Within r2SCAN, GaInBi2 (R3m) is found to have a crystal density of 7.081 g cm⁻³, a ⟨dNN⟩ of 2.797 Å, a unit-cell edge length a of 4.637 Å, a lattice parameter c of 22.76 Å and an average of the 4 shortest interatomic distances from the In site of 2.894 Å.

Within PET-OMat-S (machine-learned potential), Cu2HgSnSe2Te2 (Fmm2) is found to have a ΘD (elastic) of 187.8 K.

PbZrO3 (R-3c) (at the lattice parameters of BaZrO3) was studied in DD-r²SCANH, where its calculated minimum direct band gap equals 4.306 eV.

Sr2AuAs (R-3m) was studied in PBEsol, where its incompressibility equals 30 GPa.

Within r²SCAN+SOC, Hf2InB2 (Cmmm) (at the lattice parameters of Ti2InB2) is found to have a DOS near EF (about ±0.2 eV) of 0.269 states/eV per atom.

Pd2CuIn (I4/mmm) was studied in PBEsol, where its elastic modulus C13 equals 147.6 GPa, its elastic modulus C33 equals 200.2 GPa, its elastic modulus C44 equals 80.20 GPa, its Drude ħω_p (rms average over x, y and z) equals 6.915 eV, its in-plane Drude plasma frequency equals 6.000 eV and its intraband plasma energy for polarisation parallel to the c axis equals 8.454 eV.

Within PBEsol, Fr6Te2SeS (P3) is found to have a cell volume per atom of 47.3 Å3/atom.

Within r2SCAN, ZnIn2S2Se2 (P1) is found to have a lowest ω_opt(Γ) (< 0 if imaginary) of 74.00 cm-1.

MoCu3Al2 (P4/mmm) was studied in PET-OMat-S (machine-learned potential), where its formation energy from the elements equals -0.05 eV atom⁻¹.

Within r2SCAN, Mg5Hg3S8 (P3m1) is found to have a formation energy from the elements of -1.12 eV atom⁻¹.

InGaAsP (Cc) was studied in r²SCANh, where its calculated electronic band gap equals 1.42 eV.

HfZrS2Se2 (Cm) (+1% uniaxial strain along [010]) was studied in HSE06+D3 (remark: without LO-TO splitting), where its highest Γ-point phonon frequency equals 313 cm-1.